DFT results

At the r²SCAN+rVV10 level, the reaction Si-N + HF → Si-F + H-N of one molecule with one Si-N bond in a-Si₃N₄ (at one 1.66 Å bond picked for a low transition state, with the attacked Si bonded to 4 N, and the leaving N to 3 Si at angles of 113° and 121° to the bond, at the transition state) (remark: a learned potential made the glass; the attacked bond doesn't fully break) shows a partial charge of the attacked silicon from Bader analysis of 3.09 e, an atoms-in-molecules (AIM) net charge of the leaving nitrogen of -2.28 e, a QTAIM charge of the molecule's F atom of -0.82 e and a QTAIM charge of the transferred H atom of 0.68 e.
According to r²SCAN+rVV10, the reaction Si-C + NH3 → Si-NH2 + H-C of one molecule with one Si-C bond in H-free amorphous silicon oxycarbide with 9 at.% C (Si₄₂C₁₀O₆₄ model) (at one 1.94 Å bond picked for a low transition state, with the attacked Si bonded to 3 O and 1 C, and the leaving C to 4 Si at angles of 106°, 110° and 114° to the bond, at the transition state) (remark: the glass is a bond-switching model) has a partial charge of the attacked silicon from Bader analysis of 3.22 e, an atoms-in-molecules (AIM) net charge of the leaving carbon of -2.68 e, a QTAIM charge of the molecule's N atom of -1.52 e and a QTAIM charge of the transferred H atom of 0.44 e.
According to r²SCAN+rVV10, the reaction Si-O + HBr → Si-Br + H-O of one molecule with one Si-O bond in amorphous Si2N2O (at one 1.63 Å bond picked for a low transition state and for a low product, with the attacked Si bonded to 3 O and 1 N, and the leaving O to 2 Si at an angle of 120° to the bond, with the molecule beside it, before it reacts) (remark: a learned potential made the glass) has a partial charge of the attacked silicon from Bader analysis of 3.19 e, an atoms-in-molecules (AIM) net charge of the leaving oxygen of -1.64 e, a QTAIM charge of the molecule's Br atom of -0.14 e and a QTAIM charge of the transferred H atom of 0.19 e.
According to r²SCAN+rVV10, the reaction Si-CH3 + HCl → Si-Cl + CH4 of one molecule with one Si-CH3 bond in amorphous organosilicate dielectric (SiCOH) averaging 0.33 methyl groups per silicon atom (simulated as Si₃₀C₁₀O₅₅H₃₀) (at one 1.84 Å bond picked for a low transition state, with the attacked Si bonded to 3 O and 1 C, and the leaving C to 3 H and 1 Si at angles of 111°, 111° and 111° to the bond, with the molecule beside it, before it reacts) (remark: the glass is a bond-switching model) has a partial charge of the attacked silicon from Bader analysis of 3.16 e, an atoms-in-molecules (AIM) net charge of the leaving carbon of -0.75 e, a QTAIM charge of the molecule's Cl atom of -0.40 e and a QTAIM charge of the transferred H atom of 0.38 e.
According to r²SCAN+rVV10, the reaction Si-O + H2O → Si-OH + H-O of one molecule with one Si-O bond in organosilica glass (SiCOH) with equimolar CH3 and Si (model composition Si₂₂C₂₂O₃₃H₆₆) (at one 1.63 Å bond picked as typical, with the attacked Si bonded to 3 O and 1 C, and the leaving O to 2 Si at an angle of 130° to the bond, with the molecule beside it, before it reacts) (remark: the glass is a bond-switching model) has a partial charge of the attacked silicon from Bader analysis of 3.15 e, an atoms-in-molecules (AIM) net charge of the leaving oxygen of -1.64 e, a QTAIM charge of the molecule's O atom of -1.26 e and a QTAIM charge of the transferred H atom of 0.64 e.
According to r²SCAN+rVV10, the reaction Si-F + H2 → Si-H + HF of one molecule with one Si-F bond in Si₃₆F₈O₆₈ model of FSG (SiOF) containing 7 atom % F (at one 1.58 Å bond picked for a low product, with the attacked Si bonded to 1 F and 3 O, and the leaving F to 1 Si, with the molecule beside it, before it reacts) (remark: the glass is a bond-switching model) has a partial charge of the attacked silicon from Bader analysis of 3.28 e, an atoms-in-molecules (AIM) net charge of the leaving fluorine of -0.85 e, a Bader charge on the attacking H atom of the molecule of 0.00 e and a QTAIM charge of the transferred H atom of 0.00 e.
According to r²SCAN+rVV10, the reaction Si-H + NH3 → Si-NH2 + H2 of one molecule with one Si-H bond in amorphous SiCN:H with a hydrogen content of 21 at.% (simulation cell Si₄₆N₃₂C₂₆H₂₈) (at one 1.49 Å bond picked as typical, with the attacked Si bonded to 1 H, 1 N and 2 C, and the leaving H to 1 Si, in the product) (remark: the glass is a bond-switching model; other bonds change too) has a partial charge of the attacked silicon from Bader analysis of 2.92 e and a QTAIM charge of the molecule's N atom of -1.48 e.
According to r²SCAN+rVV10, the reaction Si-C + NH3 → Si-NH2 + H-C of one molecule with one Si-C bond in amorphous SiCN:H with a hydrogen content of 39 at.% (simulation cell Si₃₆N₂₂C₂₈H₅₄) (at one 1.96 Å bond picked for a low transition state, with the attacked Si bonded to 1 N and 3 C, and the leaving C to 1 H and 3 Si at angles of 102°, 111° and 121° to the bond, in the product) (remark: the glass is a bond-switching model) has a partial charge of the attacked silicon from Bader analysis of 2.93 e, an atoms-in-molecules (AIM) net charge of the leaving carbon of -1.38 e, a QTAIM charge of the molecule's N atom of -1.62 e and a QTAIM charge of the transferred H atom of -0.05 e.
According to r²SCAN+rVV10, the reaction Si-C + H2 → Si-H + H-C of one molecule with one Si-C bond in amorphous SiBCN with 8 at.% H (Si₂₈B₂₄N₅₄C₈H₁₀ model) (at one 1.77 Å bond picked for a low transition state and for a low product, with the attacked Si bonded to 2 N and 1 C, and the leaving C to 1 B and 2 Si at angles of 110° and 117° to the bond, before the molecule comes) (remark: the glass is a bond-switching model) has a partial charge of the attacked silicon from Bader analysis of 2.78 e and an atoms-in-molecules (AIM) net charge of the leaving carbon of -2.62 e.
According to r²SCAN+rVV10, the reaction Si-H + HBr → Si-Br + H2 of one molecule with one Si-H bond in a-SiN:H with 20 at.% H (Si₄₄N₆₂H₂₆ model) (at one 1.48 Å bond picked as typical, with the attacked Si bonded to 1 H and 3 N, and the leaving H to 1 Si, at the transition state) (remark: the glass is a bond-switching model) has a partial charge of the attacked silicon from Bader analysis of 2.86 e, an atoms-in-molecules (AIM) net charge of the leaving hydrogen of 0.08 e, a QTAIM charge of the molecule's Br atom of -0.59 e and a QTAIM charge of the transferred H atom of -0.14 e.
According to r²SCAN+rVV10, the reaction Si-C + H2O → Si-OH + H-C of one molecule with one Si-C bond in amorphous SiOCN with 11 at.% H (Si₄₀O₄₀N₁₈C₁₀H₁₄ model) (at one 1.98 Å bond picked for a low transition state, with the attacked Si bonded to 3 O and 1 C, and the leaving C to 2 H and 2 Si at angles of 101°, 102° and 140° to the bond, in the product) (remark: the glass is a bond-switching model) has a partial charge of the attacked silicon from Bader analysis of 3.25 e, an atoms-in-molecules (AIM) net charge of the leaving carbon of -0.75 e, a QTAIM charge of the molecule's O atom of -1.44 e and a QTAIM charge of the transferred H atom of 0.09 e.
At the r²SCAN+rVV10 level, the reaction Si-O + H2O → Si-OH + H-O of one molecule with one Si-O bond in glassy phosphosilicate network of composition Si₃₂P₄O₇₄ with 0.125 P atoms per Si (at one 1.62 Å bond picked as typical, with the attacked Si bonded to 4 O, and the leaving O to 2 Si at an angle of 137° to the bond, with the molecule beside it, before it reacts) (remark: the glass is a bond-switching model) shows a partial charge of the attacked silicon from Bader analysis of 3.26 e, an atoms-in-molecules (AIM) net charge of the leaving oxygen of -1.63 e, a QTAIM charge of the molecule's O atom of -1.26 e and a QTAIM charge of the transferred H atom of 0.61 e.